{"formula": "wurtzite CoO(0001) with 5.7 bridging OH per nm² (a model of cobalt's native oxide)", "case": "HfCl4 adsorbed on a full inhibitor layer of 3-hexyne (bound by hexyne + H* → C6H11*; 2.8 per nm²), 1.40 nm² cell", "xc": "optB88-vdW//r2SCAN+rVV10", "remark": "not checked against measurements; this method nearly closes the oxide's gap", "adsorption energy for molecular (undissociated) adsorption, negative if favourable [eV]": -0.48}
{"formula": "a-HfO2 (6.7 OH/nm²)", "case": "reaction [C4H9S]* + Y(MeCp)3 → MeCp* + [C4H9S]Y(MeCp)2 (Y(MeCp)3 = tris(methylcyclopentadienyl)yttrium) at a full inhibitor layer of butanethiol (bound by BuSH + OH* → C4H9S* + H2O; 3.3 per nm²), cell footprint 1.19 nm²", "xc": "ωB97M-V//r2SCAN+rVV10", "remark": "not checked against measurements; in the adsorbed product the ligand only bridges to the surface; one patch of a glass that a learned potential made", "energy change of reaction from isolated reactants to adsorbed products [eV]": -0.61}
{"formula": "Cu (111), bare", "case": "reaction [C8H20NSi]* + Ru(EtCp)2 → EtCp* + [C8H20NSi]Ru(EtCp)* (Ru(EtCp)2 = bis(ethylcyclopentadienyl)ruthenium) at a full inhibitor layer of butyl(dimethylamino)dimethylsilane (bound by SiMe2(nBu)(NMe2) → SiC8H20N* + ½ H2; 1.3 per nm²), less one molecule per cell,, cell footprint 1.48 nm²", "xc": "r2SCAN+rVV10", "remark": "not checked against measurements; from a constrained structure, not a true saddle", "apparent barrier (transition state vs. separated reactants) [eV]": 3.78, "activation barrier from the adsorbed state [eV]": 4.89}
{"formula": "W (110), bare", "case": "reaction [C5H14NSi]* + HfI4 → I* + [C5H14NSi]HfI3* at a full inhibitor layer of (dimethylamino)trimethylsilane (bound by SiMe3(NMe2) → SiC5H14N* + ½ H2; 2.0 per nm²), 1.48 nm² supercell, gas pressure 10 Pa", "xc": "transition-state theory on rev-vdW-DF2//r2SCAN+rVV10", "remark": "not checked against measurements; the top may be a constrained point on the way into the layer; with estimated vibrations", "log10 of the rate constant from the adsorbed state in s⁻¹ at 250 °C": 0.6}
{"formula": "4H-SiC(0001), with one H on each top Si atom", "case": "reaction Si-H* + Ru(dmbd)(CO)3 → Si-Ru(CO)3(dmbd·H)* (Ru(dmbd)(CO)3 = tricarbonyl(2,3-dimethylbutadiene)ruthenium), 0.98 nm² cell, gas at 10 Pa", "xc": "transition-state theory on r2SCAN+rVV10", "remark": "this method missed its lab check on sticking probabilities; on the hexagonally stacked one of this polytype's two terraces; the product can fall back, so it assumes a further step that takes 1 s; with estimated vibrations", "log₁₀ of the net reaction rate per surface site (s⁻¹) at 150 °C, side reactions ignored": -28.4, "log₁₀ of the net reaction rate per surface site (s⁻¹) at 250 °C, side reactions ignored": -25.5, "log₁₀ of the net reaction rate per surface site (s⁻¹) at 350 °C, side reactions ignored": -23.5, "log₁₀ of the net reaction rate per surface site (s⁻¹) at 450 °C, side reactions ignored": -22.0}
{"formula": "bare Mo(110)", "case": "MoO2Br2 adsorbed on a full inhibitor layer of butanethiol (bound by BuSH → C4H9S* + ½ H2; 5.9 per nm²), 1.54 nm² cell, gas at 10 Pa", "xc": "transition-state theory on rev-vdW-DF2//r2SCAN+rVV10", "remark": "not checked against measurements; it binds more strongly between the inhibitors; rates may be too high at low temperature; the adsorbed precursor is ionized, so this holds only at about one per cell; with estimated vibrations", "common logarithm of the fraction of sites occupied by the intact molecule at equilibrium at 400 °C, disregarding reactions": -8.9}
{"formula": "pristine TiN(100)", "case": "bis(1-dimethylamino-2-propoxo)copper adsorbed on a full inhibitor layer of aniline (bound by aniline → C6H6N* + ½ H2; 4.5 per nm²), cell footprint 1.78 nm²", "xc": "rev-vdW-DF2//r2SCAN+rVV10", "remark": "not checked against measurements; its electronic state is in doubt", "adsorption energy for molecular (undissociated) adsorption, negative if favourable [eV]": -0.65}
{"formula": "bare WC(0001), ending in W", "case": "reaction HfCp(NMe2)3 → C11H22HfN3* + H* (by C-H scission; HfCp(NMe2)3 = (cyclopentadienyl)tris(dimethylamido)hafnium), 0.88 nm² cell", "xc": "RPBE//r2SCAN+rVV10", "remark": "r2SCAN+rVV10 missed its lab check on barriers; crowded by its periodic images", "activation barrier from the adsorbed state [eV]": 0.62, "apparent barrier (transition state vs. separated reactants) [eV]": 1.00}
{"formula": "a-SiO2 (4.1 OH/nm²)", "case": "dicarbonyl(methylcyclopentadienyl)(nitrosyl)molybdenum adsorbed on a full inhibitor layer of acetic acid (bound by AcOH + OH* → C2H3O2* + H2O; 3.4 per nm²), less one molecule per cell,, 1.45 nm² supercell, gas pressure 10 Pa", "xc": "transition-state theory on HSE06-D3(BJ)//r2SCAN+rVV10", "remark": "not checked against measurements; one patch of a glass that a learned potential made; the slab has a lower form; with estimated vibrations", "common logarithm of the fraction of sites occupied by the intact molecule at equilibrium at 250 °C, disregarding reactions": -7.4}
{"formula": "amorphous WO3 with 4.1 OH per nm² (a model of tungsten's native oxide), carrying the product of Mo(PhEt)2 → Mo(PhEt)* + PhEt", "case": "reaction Mo(PhEt)* + H2 → MoH(PhEt)* + H* (with that H on an atom that held the fragment), 1.46 nm² supercell, gas pressure 10 Pa", "xc": "transition-state theory on r2SCAN+rVV10", "remark": "not checked against measurements; a higher saddle may lie on the way; a lower path may exist; a spin crossing wasn't calculated; one patch of a glass that a learned potential made; the precursor's own reaction is doubtful; with estimated vibrations", "log10 of the pre-exponential factor for the reaction from the adsorbed state in s⁻¹ at 250 °C": 12.6, "log10 of the rate constant from the adsorbed state in s⁻¹ at 250 °C": 2.4}
{"formula": "a-Si3N4 with 4.3 NH2/nm² and 4.3 NH/nm²", "case": "reaction [C6H12BO2]* + Ru(tmm)(CO)3 → [C6H12BO2]Ru(tmm)(CO)2* + CO (Ru(tmm)(CO)3 = tricarbonyl(trimethylenemethane)ruthenium) at a full inhibitor layer of pinacolborane (bound by HBpin + H* → BC6H12O2* + H2; 1.7 per nm²), less one molecule per cell,, cell footprint 1.16 nm²", "xc": "HSE06-D3(BJ)//r2SCAN+rVV10", "remark": "not checked against measurements; its edge-sharing tetrahedra may be unusually reactive; one patch of a glass that a learned potential made; the slab has a lower form", "apparent barrier (transition state vs. separated reactants) [eV]": 1.26, "activation barrier from the adsorbed state [eV]": 2.13, "energy change of reaction from isolated reactants to adsorbed products [eV]": 0.94, "net reaction energy with reactants and products at infinite separation [eV]": 1.12}
{"formula": "a-Al2O3 (7.2 OH/nm²)", "case": "reaction O-H* + Si3H8 → O-SiH2(SiH3)* + SiH4, 1.11 nm² supercell, gas pressure 10 Pa", "xc": "transition-state theory on HSE06-D3(BJ)//r2SCAN+rVV10", "remark": "not checked against measurements; one patch of a glass that a learned potential made; other bonds change too; the slab has a lower form; with estimated vibrations", "base-10 logarithm of the product desorption rate constant in s⁻¹ at 250 °C": 13.0}
{"formula": "hydroxylated monoclinic ZrO2(-111), with 4.5 bridging OH per nm², carrying the product of O-H* + Mo(MeCp)(CO)2(NO) → O-Mo(CO)2(NO)* + MeCpH", "case": "reaction Mo(CO)2(NO)* + H2 → MoH(CO)2(NO)* + H* (with that H on an atom that held the fragment), 1.33 nm² supercell, gas pressure 10 Pa", "xc": "transition-state theory on HSE06-D3(BJ)//r2SCAN+rVV10", "remark": "not checked against measurements; the reference surface relaxed to a lower form", "Arrhenius E_a of the reaction from the adsorbed state at 250 °C [eV]": 0.40, "log10 of the rate constant from the adsorbed state in s⁻¹ at 250 °C": 5.6, "common logarithm of the rate coefficient for the reverse process (per second) at 250 °C": -0.3, "log10 of forward reaction events per site per second at 250 °C, disregarding the reverse reaction": -1.2}
{"formula": "Si(100)-(2×1), with one H on each dimer atom, carrying the product of RuO4 → RuO3* + O* (with further changes of bonds, opening one of the surface's Si-Si bonds, with one of its O inserted into a bond of the surface)", "case": "reaction RuO(μ-O)2* + H2 → RuH(OH)(μ-O)2*, 1.18 nm² cell", "xc": "rev-vdW-DF2//r2SCAN+rVV10", "remark": "not checked against measurements; other bonds change too; the precursor's own reaction is doubtful; the reference surface relaxed to a lower form; the surface rearranged as it relaxed", "energy change of reaction from isolated reactants to adsorbed products [eV]": -0.99}
{"formula": "Ir (111), bare", "case": "reaction MoO2Cl2 → MoO2Cl* + Cl* at a full inhibitor layer of (dimethylamino)trimethylsilane (bound by SiMe3(NMe2) → SiC5H14N* + ½ H2; 1.9 per nm²), 1.59 nm² supercell, gas pressure 10 Pa", "xc": "transition-state theory on rev-vdW-DF2//r2SCAN+rVV10", "remark": "not checked against measurements; from a constrained structure, not a true saddle; the inhibitors move aside, over an unknown barrier; the top may be a constrained point on the way into the layer; with estimated vibrations", "Arrhenius E_a of the reaction from the adsorbed state at 400 °C [eV]": 0.66, "log10 of the rate constant from the adsorbed state in s⁻¹ at 400 °C": 8.7, "common logarithm of the rate coefficient for the reverse process (per second) at 400 °C": 4.8, "log10 of forward reaction events per site per second at 400 °C, disregarding the reverse reaction": -1.2}
{"formula": "amorphous Si2N2O with 1.7 NH2, 3.4 OH and 3.4 NH per nm²", "case": "reaction O-H* + Ru(PhEt)(Et-chd) → O-Ru(Et-chd)(PhEt·H)* (Ru(PhEt)(Et-chd) = (1-ethyl-1,4-cyclohexadiene)(ethylbenzene)ruthenium), 1.18 nm² cell", "xc": "HSE06-D3(BJ)//r2SCAN+rVV10", "remark": "r2SCAN+rVV10 missed its lab check on barriers; a higher saddle may lie on the way; a lower path may exist; an unconfirmed saddle; crowded by its periodic images; its edge-sharing tetrahedra may be unusually reactive; one patch of a glass that a learned potential made; the slab has a lower form", "activation barrier from the adsorbed state [eV]": 1.78, "apparent barrier (transition state vs. separated reactants) [eV]": 0.70}
{"formula": "disordered RuO2 layer on Ru(0001), with 3.8 OH per nm² (a model of ruthenium's native oxide)", "case": "reaction O-H* + Mo(NtBu)2(NMe2)2 → O-Mo(NtBu)2(NMe2)* + HNMe2 (Mo(NtBu)2(NMe2)2 = bis(tert-butylimido)bis(dimethylamido)molybdenum), 1.57 nm² cell", "xc": "rev-vdW-DF2//r2SCAN+rVV10", "remark": "r2SCAN+rVV10 missed its lab check on barriers; a lower path may exist; includes a change of the surface's moments; its electronic state is in doubt; one patch of a glass that a learned potential made", "activation barrier from the adsorbed state [eV]": 0.70}
{"formula": "Co (0001), bare", "case": "reaction C4H10O3P* + H2 → BuPO3H2 + H* at a full inhibitor layer of butylphosphonic acid (bound by BuPO3H2 → PC4H10O3* + ½ H2; 5.4 per nm²), 1.47 nm² supercell, gas pressure 10 Pa", "xc": "transition-state theory on r2SCAN+rVV10", "remark": "this method missed its lab check on layers' densities and losses", "common logarithm of the rate coefficient for the reverse process (per second) at 250 °C": 8.1, "E_a for desorption of the gaseous product (Arrhenius, 250 °C) [eV]": 1.20, "log10 of the attempt frequency for desorption of the volatile product in s⁻¹ at 250 °C": 21.8, "base-10 logarithm of the product desorption rate constant in s⁻¹ at 250 °C": 10.2, "base-10 logarithm of the reactive sticking coefficient, 250 °C": -10.8}
{"formula": "copper native-oxide model Cu2O(100) (5.6 bridging OH nm⁻²) with the O-MoOF3* formed by O-H* + MoOF4 → O-MoOF3* + HF", "case": "reaction MoOF3* + H2 → MoHOF2* + HF, cell footprint 1.43 nm²", "xc": "optB88-vdW//r2SCAN+rVV10", "remark": "not checked against measurements; the precursor's own reaction is doubtful", "activation barrier from the adsorbed state [eV]": 1.15, "apparent barrier (transition state vs. separated reactants) [eV]": 1.05, "energy change of reaction from isolated reactants to adsorbed products [eV]": 0.91, "net reaction energy with reactants and products at infinite separation [eV]": 1.41, "desorption energy of the gaseous by-product [eV]": 0.49}
{"formula": "bare Ru(0001)", "case": "HfCl4 adsorbed on a full inhibitor layer of 1-octanethiol (bound by OctSH → C8H17S* + ½ H2; 5.7 per nm²), 1.57 nm² cell", "xc": "transition-state theory on optB88-vdW//r2SCAN+rVV10", "remark": "not checked against measurements; with estimated vibrations", "base-10 logarithm of the rate constant for desorption of the intact molecule in s⁻¹ at 150 °C": 12.9}
{"formula": "Pt (111), bare", "case": "reaction [C4H7O]* + MoO2Cl2 → Cl* + [C4H7O]MoO2Cl* at a full inhibitor layer of butanal (bound by butanal → C4H7O* + ½ H2; 5.4 per nm²), less one molecule per cell,, 1.67 nm² supercell, gas pressure 10 Pa", "xc": "transition-state theory on rev-vdW-DF2//r2SCAN+rVV10", "remark": "not checked against measurements; from a constrained structure, not a true saddle; the reference layer relaxed to a lower form; the top may be a constrained point on the way into the layer; with estimated vibrations", "Arrhenius E_a of the reaction from the adsorbed state at 400 °C [eV]": 0.54, "log10 of the rate constant from the adsorbed state in s⁻¹ at 400 °C": 9.2, "log10 of forward reaction events per site per second at 400 °C, disregarding the reverse reaction": -2.7}
{"formula": "bare W(110) versus amorphous Si3N4 with 4.3 NH2 and 4.3 NH per nm²", "case": "initial uptake of (cyclopentadienyl)tris(dimethylamido)hafnium with no inhibitor, precursor at 10 Pa", "xc": "transition-state theory on rev-vdW-DF2//r2SCAN+rVV10 (no better than guessing on published processes)", "remark": "this method missed its lab check on sticking probabilities; first steps on ideal surfaces, not a film's selectivity; one patch of a glass that a learned potential made; the slab has a lower form; this approach missed its lab check on selectivity; uptake on Si3N4 may be too low; uptake on W(110) may be too high", "log10 of the ratio of the uptake rate on W(110) to that on Si3N4 at 150 °C": 4.7, "log10 of the ratio of the uptake rate on W(110) to that on Si3N4 at 250 °C": 5.4, "log10 of the ratio of the uptake rate on W(110) to that on Si3N4 at 350 °C": 5.8}
{"formula": "a-InGaZnO4 (6.9 OH/nm²)", "case": "reaction Ru(PhEt)(Et-chd) → Ru(PhEt)* + Et-chd (Ru(PhEt)(Et-chd) = (1-ethyl-1,4-cyclohexadiene)(ethylbenzene)ruthenium), 1.16 nm² supercell, gas pressure 10 Pa", "xc": "transition-state theory on rev-vdW-DF2//r2SCAN+rVV10", "remark": "not checked against measurements; one patch of a glass that a learned potential made; the slab has a lower form; with estimated vibrations", "E_a for desorption of the gaseous product (Arrhenius, 250 °C) [eV]": 0.66, "base-10 logarithm of the product desorption rate constant in s⁻¹ at 250 °C": 8.0}
{"formula": "amorphous MoO3 with 4.1 OH/nm² (model of the native oxide on Mo)", "case": "bis(ethylcyclopentadienyl)ruthenium adsorbed on a full inhibitor layer of ethanol (bound by EtOH + OH* → C2H5O* + H2O; 3.4 per nm²), cell footprint 1.46 nm²", "xc": "transition-state theory on r2SCAN+rVV10", "remark": "not checked against measurements; its electronic state is in doubt; one patch of a glass that a learned potential made; with estimated vibrations", "Arrhenius E_des for intact molecular desorption at 250 °C [eV]": 0.94, "base-10 logarithm of the Arrhenius A factor for non-dissociative desorption in s⁻¹ at 250 °C": 18.2, "base-10 logarithm of the rate constant for desorption of the intact molecule in s⁻¹ at 150 °C": 7.0, "base-10 logarithm of the rate constant for desorption of the intact molecule in s⁻¹ at 250 °C": 9.2, "base-10 logarithm of the rate constant for desorption of the intact molecule in s⁻¹ at 350 °C": 10.6}